compound; symmetry; method; result
B6 Co2 F3 N1 O12; P1, no. 1; r²SCAN+U+rVV10; "density 3.12 g/cm³; energy above competing phases 39 meV/atom"
Ni2O(PO4); I41/amd; r²SCAN+U; formation energy -1.75 eV/atom